compound, case, functional, remark, result
β-Si3N4(0001) with surface densities of 6.0 nm⁻² for NH2 and 6.0 nm⁻² for NH, "band of the symmetric N-H stretch of NH2 bonded to Hf (the higher in wavenumber of 2 such; one mode per cell) at the reacting site after the step N-H* + N-Hf(NH2)3* → (N)2Hf(NH2)2* + NH3 (earlier: HfCl4 binds at N-H and loses Cl as HCl, then NH3 replaces the grafted group's Cl with NH2, releasing HCl (three times)), lateral cell size 1.5 nm²", DFT-PBEsol, not checked against measurements; the product may have lower forms, out-of-plane IR intensity per cell 1.1 km/mol
otherwise H-terminated Si(001)-2×1, "band of the bend of CH bonded to C and Si (the higher in wavenumber of 2 such; one mode per cell) at the reacting site after the step C2H2(g) → C2H2* (at the two atoms of one dimer (bare Si and bare Si)), lateral cell size 2.4 nm²", DFT-PBEsol, "not checked against measurements; the product may have lower forms; rough, from few k-points", per-cell infrared absorption intensity summed over x and y in the surface plane 11 km/mol
"hydroxylated α-cristobalite SiO2(101) (single silanols, 4.9 OH/nm²)", "band of the O-H stretch of weakly hydrogen-bonded OH bonded to Si (the lower in wavenumber of 2 such; 2 modes per cell) at the reacting site before the step O-H* + HfCp(NMe2)3 → O-Hf(C5H5)(NMe2)2* + HNMe2, lateral cell size 1.6 nm²", DFT-PBEsol, "not checked against measurements; rough, from few k-points", per-cell infrared absorption intensity summed over x and y in the surface plane 1100 km/mol
adsorbate-free Cu(110), "band of the symmetric C-H stretch of CH3 bonded to N (2 modes per cell) at the reacting site after the step SiMe3(NMe2) → SiMe3* + NMe2*, lateral cell size 1.1 nm²", DFT-PBEsol, not checked against measurements; the product may have lower forms, out-of-plane IR intensity per cell 17 km/mol
"Ru(0001), with a quarter layer of O in hcp hollows (2×2)", "band of the C-H stretch of CH3 bonded to Al and Ru (the lower in wavenumber of 2 such; one mode per cell) at the reacting site after the step AlMe3 → AlMe2* + Me*, 1.0 nm² cell", rev-vdW-DF2, not checked against measurements; the product may have lower forms, out-of-plane IR intensity per cell 1.4 km/mol
(-111) facet of monoclinic HfO2 hydroxylated to 2.3 terminal and 2.3 bridging OH sites per nm², "band of the Hf-O stretch of OH bonded to Hf (one mode per cell) at the reacting site after the step O-H* + RuCp2 → O-Ru(C5H5)* + CpH, lateral cell size 1.3 nm²", DFT-PBEsol, "not checked against measurements; the product may have lower forms; less sure, as it couples to atoms that were held; rough, from few k-points", per-cell infrared absorption intensity summed over x and y in the surface plane 47 km/mol
"hydroxylated MgO(111), with 13.1 bridging OH per nm²", "band of the O-H stretch of hydrogen-bonded OH bonded to three Mg (3 modes per cell) at the reacting site after the step O-H* + HfCl4 → O-HfCl3* + HCl, 0.9 nm² cell", r2SCAN+rVV10, not checked against measurements; the product may have lower forms, out-of-plane IR intensity per cell 260 km/mol
"hydroxylated α-Al2O3(0001), with 15.3 bridging OH per nm²", "band of the antisymmetric deformation of CH3 bonded to C (mixed with the scissor of CH2 bonded to two C; 2 modes per cell) at the reacting site after the step O-H* + Si(nPr)Cl3 → O-Si(nPr)Cl2* + HCl, 1.4 nm² cell", r2SCAN+rVV10, not checked against measurements; the product may have lower forms, out-of-plane IR intensity per cell 8.3 km/mol
amorphous InGaZnO4 surface model (OH coverage = 6.9 nm⁻²), "band of the rock of CH3 bonded to Sn (the lower in wavenumber of 2 such; 3 modes per cell) at the reacting site before the step O-SnMe3* + H2O → O-SnMe2(OH)* + CH4 (earlier: SnMe4 binds at O-H and loses Me as CH4), lateral cell size 1.2 nm²", DFT-PBEsol, "not checked against measurements; one small patch, and a learned potential made the glass; rough, from few k-points", per-cell infrared absorption intensity summed over x and y in the surface plane 54 km/mol
AlN(10-10) fully covered with Al–NH2 and N–H groups (one adsorbate per top-layer Al or N), "band of the bend of NH bonded to three Al (4 modes per cell) at the reacting site before the step N-H* + HfCl4 → N-HfCl3* + HCl, lateral cell size 0.9 nm²", r2SCAN+rVV10, not checked against measurements, out-of-plane IR intensity per cell 2.4 km/mol
bare InP(110) surface with no adsorbates, "band of the umbrella of CH3 bonded to N (mixed with the antisymmetric deformation of CH3 bonded to Si; 2 modes per cell) at the reacting site after the step SiMe3(NMe2) → SiMe3* + NMe2*, lateral cell size 1.5 nm²", DFT-PBEsol, not checked against measurements; the product may have lower forms, out-of-plane IR intensity per cell 3.7 km/mol
adsorbate-free Ir(111), "band of the rock of CH3 bonded to Ga (the 3rd highest in wavenumber of 3 such; one mode per cell) at the reacting site after the step GaMe3 → GaMe2* + Me*, lateral cell size 1.0 nm²", DFT-PBEsol, not checked against measurements; the product may have lower forms, out-of-plane IR intensity per cell 0.0 km/mol